Calculated properties

Compound, Symmetry, Functional, Remark, Result
La2ZnTi2O8, "P-4m2, #115", r2SCAN, signs depend on the cell's orientation, r13^ion -0.87 pm/V; r51^ion -0.04 pm/V
C12H22CaO14, "C2, #5", r2SCAN and r2SCAN+rVV10, signs depend on the cell's orientation, r22^ion 0.85 pm/V; r43^ion 0.30 pm/V; r61^ion -0.34 pm/V; r52^ion -0.16 pm/V; r32^ion 0.08 pm/V; r41^ion 0.10 pm/V
Ba3Sc2TeO9, P63mc, r2SCAN, signs depend on the cell's orientation, r13^ion 0.95 pm/V; r51^ion -0.88 pm/V; r33^ion -0.21 pm/V
MgHgSe2, "Pmn2_1, #31", r2SCAN and r2SCAN+rVV10, signs depend on the cell's orientation, r13^ion 6.63 pm/V; r51^ion 5.19 pm/V; r23^ion -3.22 pm/V; r42^ion -1.62 pm/V; r33^ion 0.68 pm/V